First-principles data

| formula | case | functional | remark | ¹⁷O C_Q [MHz] | ηQ |
|---|---|---|---|---|---|
| a-InGaZnO4 | O atom (bonded to 1 In, 2 Ga and 1 Zn; 2.89 Å from the defect) at an O vacancy (charge 0; the missing O was bonded to 2 In, 1 Ga and 1 Zn; nearest metals In at 1.8 Å, Zn at 1.9 Å, Ga at 2.2 Å, In at 2.7 Å and Zn at 3.2 Å) | r²SCAN | such values missed their lab check; a learned potential made the glass | -2.77 | 0.85 |